Within rev-vdW-DF2, SiH₃(ads) on Cu(111) is found to have a shortest bond from adsorbate Si to surface Cu of 2.42 Å, a shortest bond from adsorbate H to surface Cu of 1.80 Å and a longest Si-H bond length within the adsorbate of 1.58 Å.